Computed values

formula; space group; case; functional; remark; result
AlN; -; B_Al–Y_Al complex, charge -1, spin 1/2, about Cs symmetry, nucleus: B with 3 N at 1.52 to 1.59 Å and 2 Al at 2.38 to 2.39 Å, part of the defect and with the most spin; PBEsol on HSE06 geometries; -; "¹¹B isotropic HFCC 66.6 MHz; ¹¹B anisotropic hyperfine constant b (A∥ = a + 2b) 26.9 MHz; ¹¹B quadrupolar coupling constant C_Q -0.44 MHz; net spin within the atom's Voronoi cell 0.372 electrons"
BN; F-43m; O on N's site next to Si on B's site, charge +1, spin 1/2, about Cs symmetry, nucleus: B with 4 N at 1.53 to 1.57 Å, 2.51 Å from the atom with the most spin, mean of 2 alike; r²SCAN on HSE06 geometries; "this charge is never the stable one; in a test radical the isotropic part was over 25% off the all-electron value"; "¹¹B isotropic HFCC 12.5 MHz; ¹¹B anisotropic hyperfine constant b (A∥ = a + 2b) 0.84 MHz"